formula, symmetry, functional, result
MgRh6Al5, "Immm, no. 71", DFT (r2SCAN), absorption of a small sphere in water (400 to 700 nm) 17 μm²/μm³; absorption of a small sphere in water (700 to 1350 nm) 5.9 μm²/μm³
CH6MnN10, "P2_1/c, no. 14", r2SCAN+rVV10, electron mass (at 3° from a) 1.4 m_e; electron mass (at 3° from the normal to the ab plane) 5.8 m_e; electron mass (along b) 6.9 m_e